| Formula | Symmetry | Theory | Shear modulus μ [GPa] | Young modulus [GPa] | Poisson ratio | Mass density [g/cm³] | Bulk modulus of elasticity [GPa] | Universal elastic anisotropy index |
|---|---|---|---|---|---|---|---|---|
| ZrHfSi2 | Amm2 | r2SCAN | 100 | 248 | 0.23 | 7.85 | 155 | 0.58 |
| Ru5NiSc6 | Immm | r2SCAN | 61.1 | 161 | 0.32 | 7.14 | 145 | 0.40 |
| ZrCu2SeS2 | C2/m | r2SCAN | 22.0 | 57.7 | 0.31 | 4.96 | 44.8 | 1.2 |
| RhMnTiSi | F-43m | r2SCAN | 133 | 337 | 0.27 | 7.73 | 240 | 0.02 |
| Ta2CrTe6 | P-1 | r²SCAN+rVV10 | 17.8 | 43.8 | 0.23 | 7.79 | 25.7 | 1.7 |
| Al5Fe | I4/mcm | r2SCAN | 53.5 | 135 | 0.26 | 3.37 | 95.0 | 0.55 |
| PtPd2MgO6 | Cmmm | r2SCAN | 72.2 | 193 | 0.34 | 7.93 | 195 | 1.3 |
| AuY4Te2Se | P2/m | r²SCAN+rVV10 | 33.9 | 87.1 | 0.29 | 6.80 | 67.8 | 1.6 |
| Mn7(PO4)6 | P-1 | r²SCAN+U | 32.4 | 85.1 | 0.31 | 3.69 | 52.1 | 3.6 |
| InAg4Y3S8 | R-3m | r²SCAN+rVV10 | 16.1 | 45.1 | 0.40 | 5.34 | 73.5 | 4.8 |
| Fe3Ge4 | C2/m | r2SCAN | 66.1 | 165 | 0.25 | 7.30 | 107 | 0.87 |
| Rb2ZnGeSe4 | I-42m | r²SCAN+rVV10 | 16.5 | 41.2 | 0.25 | 4.71 | 26.9 | 0.78 |
| Y3GaN | Cmcm | r2SCAN | 58.2 | 142 | 0.22 | 5.41 | 86.1 | 0.06 |
| AlPtPr | Pnma | r2SCAN | 28.2 | 77.7 | 0.38 | 9.44 | 106 | 1.1 |
| Sc3N2 | R-3m | r2SCAN | 58.8 | 152 | 0.29 | 3.80 | 122 | 5.1 |
| IrRh4Sr2Sb3 | P-4m2 | r2SCAN | 37.3 | 101 | 0.35 | 8.99 | 112 | 0.53 |
| AlRuMnTi | F-43m | r2SCAN | 61.7 | 161 | 0.30 | 6.86 | 135 | 3.8 |
| Sc2P3N7 | P-42_1m | r2SCAN | 118 | 295 | 0.25 | 3.74 | 194 | 0.70 |
| Ni4MnY | Cmmm | r2SCAN | 69.8 | 180 | 0.29 | 7.52 | 143 | 0.22 |
| Al3Pd4MgLa2 | P-4m2 | r2SCAN | 15.7 | 44.5 | 0.42 | 6.66 | 93.6 | 1.4 |
| Co7Cr | P-6m2 | r2SCAN | 102 | 261 | 0.28 | 8.88 | 199 | 0.17 |
| Ir2Zr | I4_1/amd | r2SCAN | 120 | 311 | 0.29 | 16.3 | 250 | 0.17 |
| Mg4RhSn2 | Cmmm | r2SCAN | 38.0 | 95.8 | 0.26 | 4.94 | 66.0 | 0.77 |
| Ga2RuLa2Ge4 | I4/mmm | r2SCAN | 44.9 | 116 | 0.29 | 7.46 | 94.1 | 0.09 |